r²SCAN run on K4PaNb3O12 in Im-3m finished: distance to the next valence band = 0.00 eV